formula  space group  system  method  result  experiment
trigonal Ga2InN3  P3m1  substitutional Fe impurity at the Ga site (FeGa) (site 2 of 2), 1 in 8  LDA  lattice constant a 3.264 Å; lattice constant c 8.060 Å; mean distance from the doped site to its 4 nearest neighbours 1.957 Å; change in volume per atom 0.032 %  -
cubic EuO  Fm-3m  -  PBEsol  lattice constant a 4.967 Å; density 9.102 g/cm³; mean distance to the nearest neighbour 2.484 Å; shortest distance between two atoms 2.484 Å  a = 5.144 Å (298.15 K), density = 8.2 g/cm³